{"compound": "TiN(111), with a full layer of NH in the places of the next N", "system": "one impact of a neutral 25 eV Ar atom, incident along the normal, on a line that passes 1.44 Å from H 1.0 Å above the top and 1.54 Å from H 1.0 Å above the top, slab at 0 K", "method": "r2SCAN molecular dynamics", "remark": "one trajectory, not a mean", "highest single-atom hydrogen recoil energy in the target [eV]": 0.44}
{"compound": "Si2Cl6 adsorbed on Si-terminated Mo3Si(110) precovered with 14.8 F per nm²", "system": "1.35 nm² cell", "method": "optB88-vdW//rev-vdW-DF2", "remark": "the same calculation in rev-vdW-DF2 missed its lab check on clean surfaces; the surface itself rearranges; the layer rearranges into a lower form than its reference; may include a further rebuilding of the surface; it binds differently on the clean surface", "adsorption energy relative to that on the clean surface (positive = destabilized) [eV]": 0.12}
{"compound": "ordered Hf0.5Zr0.5O2", "space_group": "Cmmm", "system": "Zr-site Rh (RhZr)", "method": "r2SCAN with HSE06 band edges", "remark": "a further charge may be stable", "most positive stable charge state [e]": 2, "lowest charge state that is stable [e]": -5}
{"compound": "bond-breaking step CH3CH2OH* → CH3CH2O* + hydrogen adatom on molybdenum (110) with a preadsorbed C6H6 density of 1.7 nm⁻²", "system": "lateral cell area: 1.75 nm²", "method": "r2SCAN+rVV10//rev-vdW-DF2", "remark": "not checked against measurements", "reaction energy for separately adsorbed reactants and products [eV]": -1.80}
{"compound": "titanium monosilicide", "space_group": "Pnma", "system": "vacancy-mediated Rh diffusion, replacing titanium, paired with a titanium vacancy, with b < c < a", "method": "optB86b-vdW on r2SCAN geometries", "remark": "the same calculation in r2SCAN missed its lab check", "activation energy for diffusion with a frozen-in vacancy concentration [eV]": 2.73}
{"compound": "diamond cubic silicon", "system": "Na in an interstitial position paired with substitutional Zn (Na_i–Zn_Si), charge 0, spin 1/2, about Cs symmetry, nucleus: Si with 4 Si at 2.35 to 2.36 Å, 6.05 Å from the atom with the most spin, mean of 2 alike", "method": "HSE06", "remark": "probably depends on the cell's size", "spin-up minus spin-down electron count in the atom's Voronoi cell [electrons]": 0.025, "Ns↑ − Ns↓ in the atom's PAW sphere [electrons]": 0.001, "atomic p spin population ρp (PAW sphere) [electrons]": 0.011, "d-orbital spin population in the atom's PAW sphere [electrons]": 0.001}
{"compound": "a-InGaZnO (In:Ga:Zn = 1:3:6)", "system": "O atom (bonded to 1 Ga and 2 Zn; 3.31 Å from the defect) at an O vacancy with one H 4.2 Å away (charge -1; as H on metal; the missing O was bonded to 1 Ga and 3 Zn; the metals nearest to the vacant site are Zn at 1.4 Å, Zn at 1.4 Å, Zn at 1.6 Å, Zn at 3.4 Å and Zn at 3.4 Å)", "method": "r²SCAN", "remark": "not checked against measurements; a learned potential made the glass; metals trap two of the electrons, and in HSE06 such forms are almost never as stable as charge +1; without the cell's charged background, about 0.2 eV higher per unit of positive charge; with the core hole its sign may differ", "O 1s binding energy shift without final-state effects, relative to the O average in the defect-free film [eV]": -0.09, "initial-state oxygen 1s core-electron binding energy minus that of the same atom without the defect [eV]": -0.14}
{"compound": "Ta-doped Σ7 (321)[-111] symmetric tilt grain boundary in fcc Cu", "system": "solute at the most compressed Cu site of the GB, 1 atom per 0.96 nm²", "method": "r²SCAN", "remark": "this method missed its lab check", "E_seg vs. substitutional solute in bulk Cu (E_seg < 0: segregation favored) [eV]": 0.41}
{"compound": "reaction Ti(CH3)2Cp2(g) + 2/3 Si3H8(g) → TiSi2(s) + 4 CH3CCH(g) + 8/3 H2(g)", "method": "r2SCAN+rVV10//rev-vdW-DF2", "remark": "this method missed its lab check, putting depositions too far uphill", "reaction energy (electronic) [eV]": 6.34, "ΔrG at 200 °C, pi = 1 bar for every gas [eV]": 2.41, "ΔrG at 300 °C, pi = 1 bar for every gas [eV]": 1.68, "ΔrG at 400 °C, pi = 1 bar for every gas [eV]": 0.94}
{"compound": "Zr substituting for Cu at the (211) twin boundary in θ-CuAl2", "system": "substituted for Cu where the boundary is most open, one solute atom per 0.74 nm² of grain boundary", "method": "r²SCAN", "remark": "not checked against measurements; the solute has traded sites with a host atom; the solute relaxes over 1 Å off that site", "solute segregation energy, referenced to a substitutional site in bulk CuAl2 (negative values favour segregation) [eV]": -1.99}
{"compound": "VSi2", "space_group": "P6222", "system": "free-standing 1.13 nm thick (10-10) film, 17 atomic layers, both faces Si-terminated and cut 0.64 Å above the next Si layer", "method": "r²SCAN", "remark": "magnetic here, unlike the bulk, perhaps spuriously", "separation of atomic planes 1 and 2 from the top after relaxation [Å]": 0.579, "separation of atomic planes 2 and 3 from the top after relaxation [Å]": 0.588, "separation of atomic planes 3 and 4 from the top after relaxation [Å]": 0.624}
{"compound": "tungsten carbide", "space_group": "P-6m2", "system": "V_C–B complex", "method": "r2SCAN+rVV10 on rescaled r2SCAN geometries", "remark": "not checked against measurements", "log10 of the vacancy concentration per host atom required to trap 50% of the B at 100 °C": -35.8, "log10 of the vacancy concentration per host atom required to trap 50% of the B at 400 °C": -20.0, "log10 of the vacancy concentration per host atom required to trap 50% of the B at 800 °C": -12.7}
{"compound": "Be-doped rock-salt MgO (8 Be replacing Mg in 16 formula units)", "system": "lowest-energy configuration found, zero stress, space group I41/a, pseudocubic axes with a ≤ b ≤ c", "method": "PBEsol on r2SCAN+rVV10 geometries", "remark": "not checked against measurements; the rock-salt cell is probably only metastable; the rock-salt cell is far from its ideal form", "⟨Z*aa⟩ of Mg [e]": 1.82, "average Mg Born charge Z* parallel to b [e]": 1.98, "average Born effective charge of Mg along the c axis [e]": 1.98, "⟨Z*aa⟩ of Be [e]": 1.87, "average Be Born charge Z* parallel to b [e]": 1.76, "average Born effective charge of Be along the c axis [e]": 1.76}
{"compound": "fluorinated monoclinic ZrO2(-111) surface at a F coverage of 18.0 nm⁻²", "system": "ligand transfer F* + Sn(acac)2 → acac* + SnF(acac), which hands acac to a top Zr atom (originally bonded to 5 F and 3 O), A = 1.33 nm² per surface cell", "method": "HSE06-D3(BJ)//r2SCAN+rVV10", "remark": "r2SCAN+rVV10 missed its lab check on barriers; a lower path may exist; a more strongly bound state lies off this path; the saddle covers only part of the step; the starting site has a lower form; the surface is metastable, as it has a lower form", "effective activation energy Ea,eff (largest uphill climb from any state to a later one, desorption included) [eV]": 1.40}
{"compound": "MFM capacitor of wurtzite-structure Al0.67Sc0.33N (0001) on Pt(111) and under Au(111), with the electrodes shorted", "system": "8 cation planes thick, ordered alloy with zigzag chains of the rarer cation, fcc Pt and fcc Au strained to fit the film, abrupt single-domain model, polarized away from the top interface, planes counted from the interface that the polarization points away from", "method": "r2SCAN+rVV10", "remark": "not checked against measurements", "g(EF) for cation layer 1 [per eV per cation]": 0.0095, "g(EF) for cation layer 2 [per eV per cation]": 0.0058, "g(EF) for cation layer 3 [per eV per cation]": 0.00068, "g(EF) for cation layer 4 [per eV per cation]": 0.00021, "g(EF) for cation layer 5 [per eV per cation]": 0.00048, "g(EF) for cation layer 6 [per eV per cation]": 0.0011}
{"compound": "hydroxylated α-cristobalite SiO2(101) (single silanols, 4.9 OH/nm²)", "system": "band of the Si-O stretch of OH bonded to Hf and Si (one mode per cell) at the reacting site after the step Si-O-H* + HfCl4 → Si-O-HfCl3* + HCl (earlier: SiCl4 binds at O-H and loses Cl as HCl, then H2O replaces the grafted group's Cl with OH, releasing HCl (three times)), A_cell = 1.6 nm²", "method": "PBEsol", "remark": "not checked against measurements; the product may have lower forms", "absolute IR intensity A per cell (E-field perpendicular to the surface) [km/mol]": 62}
{"compound": "CF2/F-covered AlN(0001), 3 F per 4 top Al", "system": "molecular adsorbate, areal density 1.00 nm⁻²", "method": "HSE06-D3//r2SCAN+rVV10", "remark": "not checked against measurements; the slab has an unscreened polarization field; at best metastable, as a reacted form is lower in r2SCAN+rVV10; a bond of the surface opens", "adsorption energy (negative if bound) [eV]": -1.66}
{"compound": "InAlP2 in space group P-4m2 doped to 1.4×10²¹ cm⁻³ with Se on the P sublattice (6.25% of sites)", "system": "ordered alloy phase, periodic dopants in the neutral charge state, undoped r2SCAN lattice vectors, spin-orbit effects omitted", "method": "TASK on r2SCAN geometries", "remark": "the same calculation in HSE06 missed its lab check", "optical effective mass along the c axis (undoped host, rigid bands, same electron concentration) [m0]": 0.381, "optical effective mass normal to c of the undoped host at the same electron density in the rigid-band approximation [m0]": 0.504}
{"compound": "the aqueous cleavage of the Ga-O bond of Ga(OH)2(H2O)-OGa(OH)2(H2O) (a cluster model of Ga2O3) by F⁻", "system": "3 further explicit waters, etchant at 1 mol/L, a path on which the metal first binds the new group", "method": "ωB97M-V/SMD//B3LYP-D4", "remark": "this method missed its lab check; includes the metal's uptake of water; the metal may hold too few waters; forms with a further bridge, which can be much lower, were left out", "first transition-state free energy referenced to the reactants at infinite separation (gallium–fluorine bond formation, 25 °C) [kJ/mol]": 19.6}
{"compound": "gas-phase dissociative ionization e⁻ + Co(CO)(NO)(py) → Co(NO)(py)⁺ (rearranged) + CO + 2 e⁻", "system": "py: pyridine", "method": "ωB97M-V//ωB97X-D3(BJ)", "remark": "not checked against measurements; spin-contaminated; a ground state's spin is unsure", "0 K thermochemical limit for the reaction [eV]": 6.92}
{"compound": "zinc-blende gallium phosphide", "space_group": "F-43m", "system": "H in an interstitial position paired with Ga-site Cd (H_i–Cd_Ga), charge -1, spin 1/2, about C3v symmetry, nucleus: P with 3 Ga at 2.32 to 2.33 Å and 1 Cd at 2.50 Å, 5.6 Å from the atom with the most spin, mean of 3 alike", "method": "HSE06", "remark": "this charge is never the stable one; the isotropic part lacks core polarization", "isotropic ³¹P hyperfine coupling constant [MHz]": 48.9, "b(³¹P) (A∥ = a + 2b) [MHz]": 4.10}
{"compound": "BOC(CH3)(CHC(CH3)(O)) adsorbed on Ir(100)", "method": "r2SCAN+rVV10//rev-vdW-DF2", "remark": "the same calculation in rev-vdW-DF2 missed its lab check", "formation energy referenced to gas-phase BH3, H2O, CH4 and H2 [eV]": 1.16}
{"compound": "Be_Ta in a-Ta4N5", "system": "mean value over the sites sampled", "method": "PBEsol on r2SCAN geometries", "remark": "not checked against measurements; a learned potential made the glass; some hops don't start from their lowest state; only 2 sites gave a value; sites were chosen for an easy hop of the host's atom", "migration energy for exchange with a neighbouring Ta vacancy [eV]": 0.22}
{"compound": "product complex of the gas-phase protolysis MnCp2 + HCl → MnCpCl + CpH", "system": "sextet", "method": "PW6B95-D3(BJ)//ωB97X-D3(BJ)", "remark": "not checked against measurements; a ground state's spin is unsure", "enthalpy relative to the separated reactants at 298 K [kJ/mol]": -83.1}
{"compound": "gaseous Ir(MeCp)2", "system": "name: bis(methylcyclopentadienyl)iridium", "method": "G0W0@ωB97X-D3(BJ)//ωB97X-D3(BJ)", "remark": "not checked against measurements", "vertical ionization energy from occupied level 7 (counted from the HOMO, degenerate levels as one) [eV]": 8.1, "vertical ionization energy from occupied level 8 (counted from the HOMO, degenerate levels as one) [eV]": 8.1, "vertical ionization energy from occupied level 9 (counted from the HOMO, degenerate levels as one) [eV]": 8.2, "vertical ionization energy from occupied level 10 (counted from the HOMO, degenerate levels as one) [eV]": 8.8, "vertical ionization energy from occupied level 11 (counted from the HOMO, degenerate levels as one) [eV]": 9.7, "vertical ionization energy from occupied level 12 (counted from the HOMO, degenerate levels as one) [eV]": 10.2}
{"compound": "reaction Sc(MeCp)3* → Sc(cyclo[C(CH2)CHCHCHCH])(MeCp)2* + H* on Al/Sc-terminated Al3Sc(111) precovered with 6.9 CH3 per nm²", "system": "lateral cell area: 2.03 nm²", "method": "harmonic transition-state theory on rev-vdW-DF2", "remark": "this method missed its lab check on clean surfaces' barriers; the surface itself rearranges; the layer rearranges into a higher form than its reference, and a lower one may exist; may be too fast, as any rise to the separated fragments isn't counted", "log10 of the rate constant of the forward reaction in s⁻¹ at 200 °C": -1.0, "log10 of the rate constant of the forward reaction in s⁻¹ at 300 °C": 1.2, "log10 of the rate constant of the forward reaction in s⁻¹ at 400 °C": 2.8, "log10 of the unblocked reaction probability per gas-surface encounter at 300 °C (no blocking by the layer)": -13.0}
{"compound": "clean (110) surface of tungsten", "system": "C atom (in C2H4; bonded to 2 H and C, and to 3 W of the surface) of the adsorbed product of the step Et* → CH2=CH2* + H* (earlier: Et is adsorbed alone), surface coverage 0.88 nm⁻²", "method": "r2SCAN ΔSCF on r2SCAN+rVV10 geometries", "remark": "its lab check passed, but had no case like this; the product may have lower forms", "C 1s core-level binding energy relative to EF (calibrated against one experimental peak) [eV]": 284.58}
{"compound": "theta-alumina", "system": "O vacancy paired with Al-site Hf (VO–HfAl), lowest formation energy configuration for each q", "method": "HSE06", "remark": "not checked against measurements", "trace of the relaxation volume tensor for q = +1, EF at the VBM [Å³]": 7.4, "V_rel (q = +1, EF = CBM) [Å³]": 14.7, "strain derivative of the defect formation energy, dE_f/dε, for biaxial tension in the (001) plane, q = +1, EF at the VBM [meV/%]": -138, "strain derivative of the defect formation energy under uniaxial tension along [100], charge state +1, Fermi level at the VBM [meV/%]": -36}
{"compound": "rock salt-type AlN:Be,Ge (8.33% Be, 8.33% Ge, relative to all cations)", "system": "stress-free, Al40Be4Ge4N48 SQS supercell, one configuration", "method": "LDA", "remark": "not checked against measurements", "a [Å]": 4.010}
{"compound": "W on Ga's site near the interface of amorphous HfO2 on amorphous InGa3Zn2O8", "system": "0.9 Å into the amorphous InGa3Zn2O8 from interface 2, at a site bonded to 4 O", "method": "HISS", "remark": "one site in one model; one charge is only metastable; a charge may be bound only by the small cell", "trap energy ET − EV for the 0/-1 transition, with respect to the a-InGa3Zn2O8 valence band [eV]": 5.05}
{"compound": "the gas-phase protolysis GeCl3I + HI → GeCl2I2 + HCl", "method": "CCSD(T)//ωB97X-D3(BJ)", "remark": "the same calculation in ωB97M-V missed its lab check on activation energies; its basis overbinds saddles with such heavy atoms, so the barrier is probably too low", "enthalpy of the singlet transition state relative to the separated reactants at 298 K [kJ/mol]": 141.9}
{"compound": "O interstitial near the amorphous HfO2/amorphous InGaZnO4 interface", "system": "3.8 Å deep into amorphous HfO2 (interface 1), Q = +2 bonded to 3 Hf, Q = -2 bonded to 1 Ga + 2 Hf + 1 In", "method": "HSE06", "remark": "one site in one model; the defect moves or rebonds away from this site; this method missed its lab check", "isotropic 17O hyperfine parameter at the most spin-polarized atom in charge state +1 [MHz]": -49.5}